1. MnGa2O4 (R-3), (11-20) surface: the study of adsorption in HSE06+D4 (starting from r²SCAN's structures) CO adsorption energy (HSE06+D4) -0.41 eV
2. ZnBeTe2(110) surface (I-42d, tetragonal), slab: large: the study of adsorption in HSE06+D4 (starting from r²SCAN+rVV10's structures) CO adsorption energy (HSE06+D4) -0.86 eV
3. lanthanum(III) selenide(001) surface (I-42d, tetragonal), slab: large: the study of adsorption in HSE06+D4 (starting from r²SCAN+rVV10's structures) CO adsorption energy (HSE06+D4) -0.53 eV
4. Li2ThTe3(010) surface (Fddd, orthorhombic), slab: large: the study of adsorption in HSE06+D4 (starting from r²SCAN's structures) CO adsorption energy (HSE06+D4) -0.64 eV
5. tetragonal tin monophosphide(110) surface: the study of adsorption in HSE06+D4 (starting from r²SCAN's structures) CO adsorption energy (HSE06+D4) -0.14 eV
6. TlPSeS2(110) surface (Immm, orthorhombic): the study of adsorption in HSE06+D4 (starting from r²SCAN+rVV10's structures) CO adsorption energy (HSE06+D4) -0.16 eV
7. HfPtSn(100) surface (F-43m, cubic), slab: large: the study of adsorption in HSE06+D4 (starting from r²SCAN+rVV10's structures) CO adsorption energy (HSE06+D4) -1.84 eV
8. BeTe (P42/mnm), (100) surface: the study of adsorption in HSE06+D4 (starting from r²SCAN's structures) CO adsorption energy (HSE06+D4) -0.74 eV
9. Ac2MgZrTe6(10-1) surface (P21/c, monoclinic), slab: large: the study of adsorption in HSE06+D4 (starting from r²SCAN+rVV10's structures) CO adsorption energy (HSE06+D4) -0.57 eV
10. SrCa2GeI2(103) surface (F222, orthorhombic): the study of adsorption in HSE06+D4 (starting from r²SCAN+rVV10's structures) CO adsorption energy (HSE06+D4) -0.87 eV
11. CuMg2GaW4O16(010) surface (P2/c, monoclinic), slab: large: the study of adsorption in HSE06+D4 (starting from r²SCAN's structures) CO adsorption energy (HSE06+D4) -1.06 eV
12. Ba3Y2O6(001) surface (I4/mmm, tetragonal): the study of adsorption in HSE06+D4 (starting from r²SCAN's structures) CO adsorption energy (HSE06+D4) -1.26 eV